Simulation summary

Crystal, Symmetry, System, Method, Remark, Result
alpha-quartz SiO2, P3221, "C on Si's site next to F on O's site, charge 0, spin 1/2, about C1 symmetry, nucleus: C with 3 O at 1.34 to 1.37 Å, part of the defect and with the most spin", r²SCAN on HSE06 geometries, in a test radical the isotropic part was over 25% off the all-electron value, isotropic ¹³C hyperfine coupling constant 513 MHz; ¹³C anisotropic hyperfine parameter b (A∥ = a + 2b) 72.8 MHz
amorphous HfO2 with 6.7 OH per nm², -, "full inhibitor layer of acetic acid (bound by AcOH + OH* → C2H3O2* + H2O), 1.19 nm² cell, 6.7 molecules per nm²", optB88-vdW//r²SCAN+rVV10, r2SCAN+rVV10 missed its lab check on layers' densities and losses; one patch of a glass that a learned potential made, average reaction energy per molecule -0.37 eV; reaction energy for refilling the vacancy left by the most weakly bound molecule -0.09 eV
isolated neutral Rb–Cd diatomic system, -, "lowest electronic state found, positive if the Cd end is positive", scalar-relativistic r²SCAN, -, dipole at 3.5 Å internuclear separation -1.31 D
C2H2 adsorbed on Si-precovered Rh(111) with 15.9 Si atoms per nm², -, 1.01 nm² cell, optB88-vdW//rev-vdW-DF2, the same calculation in rev-vdW-DF2 missed its lab check on clean surfaces, adsorption energy E_ads (negative = bound) -1.97 eV; change in adsorption energy relative to the clean surface (positive = weaker binding) 0.75 eV